crystal, symmetry, case, theory, remark, surface formation energy [J m-2]
RbKAg2Te2, P-3m1, "(11-20) surface, 7.1 Å film", HSE06, -, 0.30
Au8Sn, I4/mmm, "(001) surface, 8.2 Å film", LDA, doubtful: it includes the strain energy of another functional's geometry, 1.57
MgCd2Se2Te (11-20) surface, "P3m1, #156", 4.4 Å film, PBEsol, -, 0.29
SrCa2N2 (11-20) surface, "P-3m1, #164", 5.9 Å film, PBEsol+D3, doubtful: it includes the strain energy of another functional's geometry, 1.51
Cs2UO4, I4/mmm, "(100) surface, 4.4 Å film", MACE-MPA-0 (machine-learned potential), -, 0.46
TiNb2C, P63/mmc, "(10-10) surface, 10.6 Å film", HSE06, doubtful: it includes the strain energy of another functional's geometry, 2.72
Zr2S (11-20) surface, "P-3m1, #164", 14.1 Å film, PBEsol, -, 1.81
CaTi2N3 (100) surface, "Immm, #71", 9.9 Å film, LDA, doubtful: it includes the strain energy of another functional's geometry, 2.08